Simulation summary

Cd2Pt in Fm-3m, cubic by r2SCAN -> density 10.74 g/cm³, cohesive energy 2.90 eV/atom, states at Fermi level 0.282 per eV per atom
IrReP in F-43m, cubic by PBEsol -> density 15.75 g/cm³, states at Fermi level 0.71 per eV per atom
Cd2Au5K3 in Cmmm, orthorhombic by r2SCAN -> density 7.85 g/cm³, energy above competing phases 44 meV/atom, cohesive energy 2.47 eV/atom, states at Fermi level 0.31 per eV per atom
In2BaPo4 in I422, tetragonal by r2SCAN+rVV10 -> density 7.20 g/cm³, energy above competing phases 10 meV/atom, cohesive energy 3.22 eV/atom
RuLaN in P42/mmc, tetragonal by r2SCAN -> density 7.78 g/cm³, energy above competing phases 175 meV/atom
Bi2TeS2 in R-3m, rhombohedral by r2SCAN+D3 -> density 7.00 g/cm³, energy above competing phases 88 meV/atom
Bi2In3 in P-3m1, trigonal by r2SCAN+rVV10 -> density 7.90 g/cm³, energy above competing phases 56 meV/atom, cohesive energy 2.58 eV/atom, states at Fermi level 0.34 per eV per atom
InMg2SbO6 in R3, rhombohedral by r2SCAN -> density 5.65 g/cm³, energy above competing phases -3 meV/atom, cohesive energy 4.79 eV/atom [measured: InMg2SbO6 (rhombohedral Mg3TeO6 type, R-3): density = 5.43 g/cm³ (X-ray density)]
NaB5C in P4mm, tetragonal by r2SCAN -> density 2.21 g/cm³, energy above competing phases 10 meV/atom, cohesive energy 5.85 eV/atom
SnCsF3 in R3m, rhombohedral by LDA -> density 5.08 g/cm³
Pd2HgPb in Fm-3m by r2SCAN -> density 13.70 g/cm³, energy above competing phases 56 meV/atom, cohesive energy 3.07 eV/atom, states at Fermi level 0.31 per eV per atom
ThLaP2 in R-3m, rhombohedral by PBEsol -> density 7.06 g/cm³, states at Fermi level 0.40 per eV per atom
LiAs3O4Cl2 in Pc by r2SCAN+rVV10 -> density 3.76 g/cm³, cohesive energy 3.87 eV/atom
CrCuO2 in I41/amd, tetragonal by r2SCAN+U -> density 6.04 g/cm³, energy above competing phases 251 meV/atom
Zn4Li5Si4 in R3m, rhombohedral by r2SCAN+rVV10 -> density 3.46 g/cm³, energy above competing phases 26 meV/atom, cohesive energy 2.84 eV/atom, states at Fermi level 0.12 per eV per atom
IrCePN in P4/nmm, tetragonal by r2SCAN -> density 9.52 g/cm³, energy above competing phases 6 meV/atom, cohesive energy 6.11 eV/atom, states at Fermi level 0.46 per eV per atom
ZrBeTe in I4/mmm, tetragonal by r2SCAN+rVV10 -> density 6.31 g/cm³, energy above competing phases 418 meV/atom, cohesive energy 4.48 eV/atom, states at Fermi level 0.57 per eV per atom
MgTiO5PF in P212121, orthorhombic by PBEsol -> density 3.48 g/cm³
Cs3Pb2F7 in Pc by r2SCAN -> density 5.54 g/cm³, energy above competing phases 4 meV/atom, cohesive energy 3.88 eV/atom
Zr6ReTe2 in P-62m by r2SCAN -> density 8.34 g/cm³, energy above competing phases 20 meV/atom, cohesive energy 5.69 eV/atom, states at Fermi level 0.92 per eV per atom
NbS2I2 in C2/m, monoclinic by r2SCAN+D3 -> density 4.71 g/cm³
LaHg2I3 in Cmcm by r2SCAN+rVV10 -> density 6.81 g/cm³, energy above competing phases 87 meV/atom, cohesive energy 2.77 eV/atom
ScCa2SbO6 in R3, rhombohedral by r2SCAN -> density 4.60 g/cm³, energy above competing phases 24 meV/atom, cohesive energy 5.72 eV/atom
AlCuLi2 in F-43m, cubic by r2SCAN -> density 3.19 g/cm³, energy above competing phases 8 meV/atom, cohesive energy 2.83 eV/atom, states at Fermi level 0.31 per eV per atom
Pb4SeBr6 in Cm by r2SCAN+rVV10 -> density 6.82 g/cm³, cohesive energy 3.14 eV/atom [measured: Pb4SeBr6 (orthorhombic, Imm2): density = 6.84 g/cm³ (experimental, not from X-rays)]
Zr3TiN4 in R-3m by r2SCAN -> density 6.85 g/cm³, energy above competing phases 36 meV/atom, states at Fermi level 0.34 per eV per atom
LaAlSi2 in P-3m1 by r2SCAN -> density 4.24 g/cm³, energy above competing phases -5 meV/atom, cohesive energy 4.78 eV/atom, states at Fermi level 0.29 per eV per atom
LiBePO4 in Pna21 by r2SCAN+rVV10 -> density 2.68 g/cm³, energy above competing phases 12 meV/atom, cohesive energy 5.65 eV/atom
Y3LiSiSe6S in P63, hexagonal by r2SCAN+rVV10 -> density 5.04 g/cm³, energy above competing phases 4 meV/atom, cohesive energy 4.96 eV/atom
Na2K in Imma, orthorhombic by r2SCAN -> density 0.93 g/cm³, cohesive energy 0.97 eV/atom, states at Fermi level 0.554 per eV per atom
Na2S in P4/nmm, tetragonal by r2SCAN -> density 1.99 g/cm³, cohesive energy 2.90 eV/atom [measured: Na2S (antifluorite, Fm-3m): cohesive energy = 207.4 kcal/mol; Na2S (cubic, Fm-3m): density = 1.856 g/cm³ (287 K)]
La2MgSi2Te2 in R3m by r2SCAN -> density 5.49 g/cm³, energy above competing phases 15 meV/atom, cohesive energy 4.50 eV/atom, states at Fermi level 0.28 per eV per atom